DFT results

compound; symmetry; case; method; result
MnAu8Cu2; -; (110) slab, about 8 Å thick, orientation given in the ordered crystal's axes, with mercury in place of the outermost gold; HSE06 hybrid DFT; magnetization M 0.42 Bohr magnetons per atom
In3GaAl4SbAs7; Pm; -; DFT-LDA; calculated band-gap energy 0.00 eV